gas-phase reaction SiI3CH2CHCH2 → SiI2CH2CHCH2 + I; r2SCAN+rVV10//PBE0-D3(BJ) (remark: not checked against measurements); reaction enthalpy at 298 K: 278.9 kJ/mol
gas-phase reaction Ga(OMe)3 → GaH(OMe)2 + HCHO; PBE0-D3(BJ) (remark: not checked against measurements); reaction enthalpy at 298 K: 126.2 kJ/mol; reaction entropy at 298 K and 1 bar: 150 J/(mol K)
the gas-phase reaction In(NHtBu)3 → In(NH2)(NHtBu)2 + Me2C=CH2; r2SCAN-D4//PBE0-D3(BJ) (remark: not checked against measurements); reaction enthalpy at 298 K: 62.2 kJ/mol
the gas-phase abstraction NbCl5 + CH3 → NbCl4 + CH3Cl; r2SCAN-D4//ωB97X-D3(BJ) (remark: the same calculation in ωB97M-V missed its lab check on transition metals' reaction enthalpies); reaction enthalpy at 298 K: -29.1 kJ/mol
gas-phase formation of MoH(O)₂Br and SiBr(CH₃)₃ from MoO₂Br₂ and SiH(CH₃)₃ via ligand exchange; PBE0-D3(BJ)//ωB97X-D3(BJ) (remark: not checked against measurements); reaction enthalpy at 298 K: 24.9 kJ/mol
gas-phase reaction GaH2(nPr) → GaH3 + propene; PBE0-D3(BJ) (remark: not checked against measurements); reaction enthalpy at 298 K: 112.8 kJ/mol; reaction entropy at 298 K and 1 bar: 138 J/(mol K)
gas-phase reaction SiH3OCH(CH3)2 → SiH3OCHCH3 + CH3; RPBE//PBE0-D3(BJ) (remark: not checked against measurements); reaction enthalpy at 298 K: 311.6 kJ/mol
gas-phase reaction BiH2(iBu) → BiH + isobutane; ωB97M-V//PBE0-D3(BJ) (remark: not checked against measurements; spin-orbit coupling is treated only roughly); reaction enthalpy at 298 K: -27.3 kJ/mol; Gibbs energy of reaction at 298 K and 1 bar: -64 kJ/mol; Gibbs energy of reaction at 500 K and 1 bar: -90 kJ/mol; Gibbs energy of reaction at 700 K and 1 bar: -115 kJ/mol
gas-phase reaction cyclo[C(CCH)CHCHCHCHCH] → cyclo[C(CCH)CHCCCHCH] + H2; r2SCAN+rVV10//PBE0-D3(BJ) (remark: not checked against measurements); reaction enthalpy at 298 K: 397.6 kJ/mol
gas-phase formation of GeCl₃I and SiH₂ClI from GeCl₄ and SiH₂I₂ via ligand exchange; PBE0-D3(BJ)//ωB97X-D3(BJ) (remark: not checked against measurements); reaction enthalpy at 298 K: -20.4 kJ/mol
the gas-phase reaction TaHI4 → TaI3 + HI; ωB97M-V//PBE0-D3(BJ) (remark: not checked against measurements; unsure, as CCSD(T) disagrees); reaction enthalpy at 298 K: 214.5 kJ/mol; Gibbs energy of reaction at 298 K and 1 bar: 163 kJ/mol; Gibbs energy of reaction at 500 K and 1 bar: 127 kJ/mol; Gibbs energy of reaction at 700 K and 1 bar: 91 kJ/mol
gas-phase reaction Sb(OiPr)3 + NH3 → Sb(NH2)(OiPr)2 + iPrOH; ωB97M-V//PBE0-D3(BJ) (remark: not checked against measurements); reaction enthalpy at 298 K: 35.9 kJ/mol; Gibbs energy of reaction at 298 K and 1 bar: 24 kJ/mol; Gibbs energy of reaction at 500 K and 1 bar: 14 kJ/mol; Gibbs energy of reaction at 700 K and 1 bar: 2 kJ/mol
gas-phase reaction Al(hfac)(CH3)2 → Al(CF2C(O)CHC(CF3)O)(CH3) + CH3F, hfac: hexafluoroacetylacetonate; ωB97M-V//PBE0-D3(BJ) (remark: not checked against measurements); reaction enthalpy at 298 K: 143.6 kJ/mol
the gas-phase reaction BHI2 → BI + HI; CCSD(T)//PBE0-D3(BJ) (remark: not checked against measurements); reaction enthalpy at 298 K: 324.2 kJ/mol
gas-phase oxidative addition Ir(MeCp) + SiH2Cl2 → Ir(SiH2Cl)(MeCp)Cl; ωB97M-V//ωB97X-D3(BJ) (remark: this method missed its lab check on transition metals' reaction enthalpies; strong spin-orbit coupling is left out); reaction enthalpy at 298 K: -314.3 kJ/mol; Gibbs energy of reaction at 100 °C and 1 bar: -244.2 kJ/mol; Gibbs energy of reaction at 200 °C and 1 bar: -224.4 kJ/mol; Gibbs energy of reaction at 300 °C and 1 bar: -204.7 kJ/mol; Gibbs energy of reaction at 400 °C and 1 bar: -184.9 kJ/mol
the gas-phase reaction GaMe2(OiPr) + H2O → GaMe2(OH) + iPrOH; r2SCAN-D4//PBE0-D3(BJ) (remark: not checked against measurements); reaction enthalpy at 298 K: 1.9 kJ/mol